DFT results

[B2GP-PLYP-D3(BJ)//ωB97X-D3(BJ)] gaseous Ga(vinyl)2, name: divinylgallium (remark: not checked against measurements): ionization energy without geometry relaxation = 7.13 eV, adiabatic ionization energy = 5.98 eV, electron affinity (vertical) = 0.70 eV, adiabatic electron affinity EA_ad = 1.23 eV, vertical detachment energy (VDE) of the anion = 1.63 eV
[CCSD(T)//ωB97X-D3(BJ)] gaseous C2H3F, name: fluoroethylene: ionization energy without geometry relaxation = 10.68 eV, adiabatic ionization energy = 10.30 eV
[r2SCAN-D4//ωB97X-D3(BJ)] gaseous AlMe2(NiPr2), name: (diisopropylamido)dimethylaluminium (remark: this method's mean absolute error is over its lab check's limit): ionization energy without geometry relaxation = 7.58 eV
[PBE0-D3(BJ)//ωB97X-D3(BJ)] gaseous Hf(NMe2)2(OMe), name: bis(dimethylamido)(methoxo)hafnium (remark: not checked against measurements): ionization energy without geometry relaxation = 5.72 eV, adiabatic ionization energy = 5.47 eV, electron affinity (vertical) = 0.08 eV, adiabatic electron affinity EA_ad = 0.13 eV, vertical detachment energy (VDE) of the anion = 0.28 eV
[r2SCAN-D4//ωB97X-D3(BJ)] gaseous F3NO, name: trifluoramine oxide (remark: not checked against measurements): ionization energy without geometry relaxation = 13.95 eV, adiabatic ionization potential (cation consists of loosely bound fragments) = 12.71 eV, adiabatic electron affinity EA_ad = 3.12 eV, vertical detachment energy (VDE) of the anion = 5.16 eV
[B2GP-PLYP-D3(BJ)//ωB97X-D3(BJ)] gaseous AsMe2(NHMe), name: dimethyl(methylamino)arsine (remark: not checked against measurements): ionization energy without geometry relaxation = 8.61 eV, adiabatic ionization energy = 7.49 eV
[ωB97M-V//ωB97X-D3(BJ)] gaseous CH, name: methylidyne (remark: not checked against measurements): ionization energy without geometry relaxation = 10.67 eV, electron affinity (vertical) = 1.22 eV, vertical detachment energy (VDE) of the anion = 1.23 eV
[B2GP-PLYP-D3(BJ)//ωB97X-D3(BJ)] gaseous TiCpF2, name: (cyclopentadienyl)difluorotitanium (remark: not checked against measurements): ionization energy without geometry relaxation = 7.71 eV, adiabatic ionization energy = 7.62 eV, electron affinity (vertical) = 0.16 eV
[CCSD(T)//ωB97X-D3(BJ)] gaseous SiH3(OPh), name: (phenoxy)silane (remark: not checked against measurements): ionization energy without geometry relaxation = 8.73 eV, adiabatic ionization energy = 8.36 eV
[ωB97M-V//ωB97X-D3(BJ)] gaseous Mo(EtCp)(CO), name: carbonyl(ethylcyclopentadienyl)molybdenum: ionization energy without geometry relaxation = 6.46 eV, adiabatic ionization energy = 6.17 eV
[CCSD(T)//ωB97X-D3(BJ)] gaseous [CuBr]2, name: copper monobromide dimer: ionization energy without geometry relaxation = 9.24 eV
[PBE0-D3(BJ)//ωB97X-D3(BJ)] gaseous NH2F, name: fluoroamine: ionization energy without geometry relaxation = 11.37 eV
[r2SCAN-D4//ωB97X-D3(BJ)] gaseous TaClBr2, name: dibromochlorotantalum (remark: not checked against measurements; a ground state's spin is unsure): ionization energy without geometry relaxation = 7.46 eV, adiabatic ionization energy = 7.22 eV, electron affinity (vertical) = 1.36 eV, adiabatic electron affinity EA_ad = 1.54 eV
[CCSD(T)//ωB97X-D3(BJ)] gaseous SnF2(OH), name: difluoro(hydroxo)tin (remark: not checked against measurements): ionization energy without geometry relaxation = 10.34 eV, adiabatic ionization energy = 9.34 eV, electron affinity (vertical) = 3.10 eV, adiabatic electron affinity EA_ad = 3.79 eV, vertical detachment energy (VDE) of the anion = 4.39 eV
[B2GP-PLYP-D3(BJ)//ωB97X-D3(BJ)] gaseous MgClI, name: chloroiodomagnesium: ionization energy without geometry relaxation = 9.92 eV
[r2SCAN-D4//ωB97X-D3(BJ)] gaseous C2H3Cl, name: chloroethylene (remark: this method's mean absolute error is over its lab check's limit): ionization energy without geometry relaxation = 9.86 eV